Computed values

| Crystal | Space group | Theory | Result |
|---|---|---|---|
| Mg1 O6 Sr2 Tc1 | Fm3̄m | r2SCAN | site moments (Tc) 0.58 μB |
| Ba2 Cu1 Ni1 Sb2 | P6̄m2 | r2SCAN+rVV10 | site moments (Ni) 0.11 μB |
| Ir2 O12 Sr6 Ti1 | C2/m | r2SCAN | site moments (Ir) 0.44 μB |
| Cl6 Nb1 Sn1 | C2/m | r2SCAN+rVV10 | site moments (Nb) 0.64 μB |
| B1 Co3 La1 | Imma | r2SCAN | site moments (La) -0.15 μB; site moments (B) -0.06 μB |
| B4 Fe4 Sc1 | P2₁/m | r2SCAN | site moments (Sc) -0.04 μB |
| Au2 In1 Mn1 | P2/m | r2SCAN | site moments (Au) 0.04 μB; site moments (Mn) 4.21 μB |
| Ge1 O4 Rh1 | I4₁md | r2SCAN | site moments (Rh) 0.47 μB |
| NpZr2F11 | Ibam | r2SCAN+U | site moments (Np) 3.51 μB |
| F6 Hg3 O2 Pu1 | Cmmm | r2SCAN+rVV10 | site moments (Pu) 3.50 μB |
| C2 Ni1 Yb1 | Amm2 | r2SCAN | site moments (Yb) 0.33 μB; site moments (Ni) 0.03 μB |
| Fe1 Ni4 Pt4 | I4/mmm | r2SCAN | site moments (Fe) 3.36 μB; site moments (Ni) 0.91 μB; site moments (Pt) 0.37 μB |
| F6 K2 Pd1 Rb1 | P2₁/c | r2SCAN | site moments (Pd) 0.61 μB |
| Br6 Cs1 Cu1 Y1 | P1 | r2SCAN+U+rVV10 | site moments (Cu) 0.48 μB |
| Co1 Cu1 Na1 O4 | P2/m | r2SCAN+U | site moments (Cu) 0.53 μB; site moments (Co) -0.04 μB |
| Mg1 Rb2 S6 U2 | C2/m | r2SCAN+rVV10 | site moments (U) 1.92 μB |
| Y4Bi2Sb | I-42d | r2SCAN+rVV10 | site moments (Y) 0.34 μB; site moments (Bi) -0.04 μB; site moments (Sb) -0.04 μB |
| Cd1 F6 Fr2 Na1 | Fm3̄m | r2SCAN | site moments (Cd) 0.19 μB; site moments (F) 0.14 μB |
| Cl8 Cs1 Np1 Zn2 | R3̄ | r2SCAN+rVV10 | site moments (Np) 3.70 μB |
| Cu1 Mo1 Ni6 | P4/mmm | r2SCAN | site moments (Mo) -0.05 μB |
| In1 Ni1 Se2 | Cc | r2SCAN | site moments (Ni) 0.88 μB |
| Cl1 Cr3 O12 Sr5 | P6₃ | r2SCAN+U | site moments (Cr) 0.77 μB |
| RbPuGeTe3 | P21/m | r2SCAN+rVV10 | site moments (Pu) 4.95 μB |
| YbIrSb | Pnma | r2SCAN | site moments (Yb) 0.28 μB |
| Ag3 Cl8 Pd1 | R3̄m | r2SCAN+rVV10 | site moments (Ag) 0.15 μB |
| Eu1 I4 Yb1 | P2/m | r2SCAN+rVV10 | site moments (Eu) 6.93 μB |
| Eu1 F6 Rb2 | P3̄m1 | r2SCAN | site moments (Eu) 5.40 μB |
| Tl2Ce2PaS6 | C2/m | r2SCAN+rVV10 | site moments (Ce) 1.00 μB; site moments (Pa) 0.87 μB |
| C2 Li1 N4 Yb1 | Pbcn | r2SCAN | site moments (Yb) 0.84 μB |
| CeCo2CmO6 | P21 | r2SCAN+U | site moments (Cm) 6.33 μB |
| Cl4 F2 Rb2 U1 | C2/m | r2SCAN+U | site moments (U) 1.59 μB; site moments (F) -0.03 μB |
| Mn6AlGe | P4/mmm | r2SCAN | site moments (Al) 0.06 μB; site moments (Ge) -0.05 μB |